Computed values

Calculations on Ti2GeO6 (P42/mnm) with DFT (r2SCAN) yield an electron mass m* in the basal (ab) plane of 3.1 m_0 and an electron effective mass along c of 0.63 m_0.